First-principles data

formula; space group; case; functional; remark; total magnetic moment per cell [Bohr magnetons]; maximum spin magnetic moment on a single atom [Bohr magnetons]
monoclinic Pb4Hf3TiO12 (lead hafnium titanium oxide); Pm; point defect Al(Pb) (site 2 of 3), Al doping level: 12.5%; DFT-PBEsol; doubtful: the moment doesn't fit the electron count, so bands are partly filled on this k-mesh; 0.787; 0.271
rhombohedral MoBiF6 (molybdenum bismuth fluoride); R-3; neutral point defect V(Bi), supercell of 32 atoms; DFT-PBEsol; -; 9; 1.890